| compound | case | method | remark | stable charge with the Fermi level at the VBM of Si0.75Ge0.25 [e] | stable charge with the Fermi level at the CBM of Si0.75Ge0.25 [e] |
|---|---|---|---|---|---|
| Cl at an O vacancy near the interface of SiO2 with Si-strained Si0.75Ge0.25(001) | within Si0.75Ge0.25, 0.3 Å from interface no. 1 | DFT (r2SCAN) | one site in one model; shallow levels aren't counted | 1 | -1 |
| Se on Si's site near the interface of pseudomorphic Si0.75Ge0.25 on Si(001) | 2.0 Å into the Si from interface 1, at a site bonded to 4 Si | HISS | one site in one model; shallow levels aren't counted | 2 | 0.00 |